Computed values

Task: estimate the PBE result for Fe2CoNiB4 [Pmm2] (1 + 1 superlattice).
Answer: maximum spin magnetic moment on a single atom 0.823 μB